trigonal Pt2PdSn6 [P-3m1], (10-10) face, 7.9 Å film by hybrid DFT (HSE06) (remark: doubtful) → density of states within about 0.2 eV of the Fermi level 0.460 states/eV per atom
tetragonal YScRhPt [P4mm], (110) face, 9.4 Å film by hybrid DFT (HSE06) (remark: doubtful) → density of states within about 0.2 eV of the Fermi level 0.495 states/eV per atom
Ni2AuIn4, film with its surfaces parallel to the (10-11) planes, about 7 Å thick (on the ordered crystal's own axes), with Ag for the outermost In by DFT-PBEsol → density of states within about 0.2 eV of the Fermi level 0.547 states/eV per atom
hexagonal LuPtP [P-6m2], (11-20) face, 10.1 Å film by DFT (r2SCAN) → density of states within about 0.2 eV of the Fermi level 0.306 states/eV per atom
Zr2TaRh [P4/mmm], (110) surface, 9.3 Å film by r²SCAN+rVV10 → density of states within about 0.2 eV of the Fermi level 0.872 states/eV per atom
orthorhombic Hf2InB2 [Cmmm], (110) face, 12.1 Å film by DFT (LDA) → density of states within about 0.2 eV of the Fermi level 0.401 states/eV per atom
TiNbSb [P4/nmm], (100) surface, 8.8 Å film by DFT (r2SCAN) → density of states within about 0.2 eV of the Fermi level 0.893 states/eV per atom
tetragonal TaW4 [I4/m], (100) face, 14.2 Å film by DFT-PBEsol → density of states within about 0.2 eV of the Fermi level 0.640 states/eV per atom
tetragonal SrMgPt2Sn [I-4m2] by TM → density of states within about 0.2 eV of the Fermi level 0.450 states/eV per atom
orthorhombic PuBr3 [Cmcm], ultrathin sheet, 1 layer by LDA (VWN) (remark: doubtful) → density of states within about 0.2 eV of the Fermi level 2.806 states/eV per atom, spin polarisation near the Fermi level 100 %
Fe2Ni5 [C2/c], (110) surface, 8.0 Å film by DFT (r2SCAN) → density of states within about 0.2 eV of the Fermi level 0.731 states/eV per atom, spin polarisation near the Fermi level -60.21 %, largest spin moment on one atom 3.195 μB
orthorhombic MoCo3 [Pmmn], (100) face, 6.0 Å film by optB88-vdW → density of states within about 0.2 eV of the Fermi level 1.085 states/eV per atom, spin polarisation near the Fermi level -41.67 %, largest spin moment on one atom 0.944 μB